{"compound": "Pt3AgP", "space_group": "C2/m, No. 12", "method": "DFT (r2SCAN)", "L* value": 76, "a* coordinate in CIELAB color space": 0.00, "CIELAB b* (+ yellow, − blue)": 6, "chroma (C*_ab)": 6}
{"compound": "Sc6PdC4", "space_group": "Cmcm, No. 63", "method": "DFT (r2SCAN)", "L* value": 74, "a* coordinate in CIELAB color space": -1, "CIELAB b* (+ yellow, − blue)": 7, "chroma (C*_ab)": 7}
{"compound": "Mg6GaSi", "space_group": "Amm2, No. 38", "method": "DFT (r2SCAN)", "L* value": 88, "a* coordinate in CIELAB color space": -1, "CIELAB b* (+ yellow, − blue)": -4, "chroma (C*_ab)": 4}
{"compound": "Hf3Cu4Ge4", "space_group": "Immm, No. 71", "method": "DFT (r2SCAN)", "L* value": 75, "a* coordinate in CIELAB color space": -1, "CIELAB b* (+ yellow, − blue)": -2, "chroma (C*_ab)": 3}
{"compound": "Ca4Ni2CuC5", "space_group": "C2/m, No. 12", "method": "DFT (r2SCAN)", "L* value": 62, "a* coordinate in CIELAB color space": -1, "CIELAB b* (+ yellow, − blue)": 2, "chroma (C*_ab)": 2}
{"compound": "LaTe2S", "space_group": "Cmcm, No. 63", "method": "r2SCAN+rVV10", "L* value": 80, "a* coordinate in CIELAB color space": 1, "CIELAB b* (+ yellow, − blue)": 10, "chroma (C*_ab)": 10}
{"compound": "Hf3Ag", "space_group": "Pm-3n", "method": "DFT (r2SCAN)", "L* value": 86, "a* coordinate in CIELAB color space": -4, "CIELAB b* (+ yellow, − blue)": 9, "chroma (C*_ab)": 10}
{"compound": "AcCu2GeSi", "space_group": "I4mm, No. 107", "method": "DFT (r2SCAN)", "L* value": 74, "a* coordinate in CIELAB color space": 0.00, "CIELAB b* (+ yellow, − blue)": 0.00, "chroma (C*_ab)": 0.00}
{"compound": "MgAg3Zn8", "space_group": "P3m1, No. 156", "method": "DFT (r2SCAN)", "L* value": 87, "a* coordinate in CIELAB color space": -2, "CIELAB b* (+ yellow, − blue)": -3, "chroma (C*_ab)": 3}
{"compound": "SrLaPt2", "space_group": "P21/m, No. 11", "method": "DFT (r2SCAN)", "L* value": 73, "a* coordinate in CIELAB color space": -1, "CIELAB b* (+ yellow, − blue)": -4, "chroma (C*_ab)": 4}
{"compound": "Y3Au2Al7", "space_group": "Cmmm, No. 65", "method": "DFT (r2SCAN)", "L* value": 77, "a* coordinate in CIELAB color space": -2, "CIELAB b* (+ yellow, − blue)": 0.00, "chroma (C*_ab)": 2}
{"compound": "YSc4Se5", "space_group": "Immm, No. 71", "method": "DFT (r2SCAN)", "L* value": 71, "a* coordinate in CIELAB color space": 8, "CIELAB b* (+ yellow, − blue)": 54, "chroma (C*_ab)": 55}
{"compound": "Pt2AuAl", "space_group": "P4/mmm", "method": "DFT (r2SCAN)", "L* value": 84, "a* coordinate in CIELAB color space": 0.00, "CIELAB b* (+ yellow, − blue)": 6, "chroma (C*_ab)": 6}
{"compound": "Y3NiGa2Al3", "space_group": "P-62m, No. 189", "method": "DFT (r2SCAN)", "L* value": 77, "a* coordinate in CIELAB color space": 2, "CIELAB b* (+ yellow, − blue)": 2, "chroma (C*_ab)": 3}
{"compound": "ScZr4N4", "space_group": "I4/m, No. 87", "method": "DFT (r2SCAN)", "L* value": 85, "a* coordinate in CIELAB color space": -4, "CIELAB b* (+ yellow, − blue)": 10, "chroma (C*_ab)": 10}
{"compound": "hcp Fe", "space_group": "P63/mmc", "method": "DFT (r2SCAN)", "L* value": 79, "a* coordinate in CIELAB color space": 4, "CIELAB b* (+ yellow, − blue)": 0.00, "chroma (C*_ab)": 4}